Calculated properties

PBE+D3(BJ) gives Mo2 S1 Se3 (space group P3m1) (+3.6% uniaxial strain along [0001]) a theoretical smallest direct gap of 0.916 eV.
PBE predicts that C1 Ga1 Ge1 Ta1 (space group P3m1) (remark: doubtful: it includes the strain energy of another functional's geometry) has a formation energy of 0.6 eV per atom.
r²SCAN predicts that Al1 Ga2 In1 O6 (space group R3) (+3.38% shear strain between [0001] and [11-20]) (remark: doubtful) has a hole mass (harmonic mean over directions) of 2.131 m_e.
PET-OMAD-S (machine-learned potential) predicts that Be3 In1 (space group P-6m2) has a lowest optical phonon at the zone centre (negative if imaginary) of 84.77 cm⁻¹.
PBEsol gives Pb2GeSn (space group Pmm2) a density of states within about 0.2 eV of the Fermi level of 0.264 states/eV per atom.
PET-OMat-S (machine-learned potential) gives As2 Ga2 In1 P1 (space group P3m1) (+2% uniaxial strain along [11-20]) a lowest optical phonon at the zone centre (negative if imaginary) of 44.04 cm⁻¹.
SCAN predicts that CaSrPb2O6 (space group P4/mmm) (remark: doubtful: it includes the strain energy of another functional's geometry) has a formation energy of -1.7 eV per atom.
PBEsol gives Al1 Na1 Si1 (space group P4/nmm) (-0.75% uniaxial strain along [001]) (remark: without LO-TO splitting) a highest zone-center phonon frequency of 400 cm⁻¹.
GLLB-SC gives Be1 Cd3 S2 Se2 (space group P3m1) (-0.5% biaxial strain in the (11-20) plane) a mean electron effective mass of 0.18 electron masses.
HSE03 predicts that a sheet of Cr4S3OBr4 (+2% biaxial strain in its plane) has a net magnetic moment of 1.0 μB per atom.
PBEsol gives GaAlBN3 (space group P3m1) a volume of 9 Å³ per atom.
PBE predicts that Si8 Ti3 Zr1 (space group C222) has a lattice constant a of 8.392 Å, a lattice constant b of 8.680 Å, a lattice constant c of 4.883 Å, a density of 4.291 g/cm³, a mean distance to the nearest neighbour of 2.560 Å and a shortest distance from Ti to its first shell of neighbours of 2.546 Å.
PBE predicts that O2 Pb1 Se1 Zr1 (space group P4/mmm) (at 2.5 GPa) (remark: without LO-TO splitting) has a highest zone-center phonon frequency of 403 cm⁻¹.
PBE+D3(BJ) gives Sn2GeSiO8 (space group Pm) (+1.5% biaxial strain in the (001) plane, other dimensions held) a mean electron effective mass of 0.18 electron masses.
PBE+D3 gives Al1 As1 B1 N1 (space group P-6m2) a formation energy of -0.2 eV per atom.
HSE06@PBE gives Ge1 O8 Si1 Zr2 (space group Pmmm) (-1.5% biaxial strain in the (010) plane, other dimensions held) a theoretical smallest direct gap of 3.549 eV.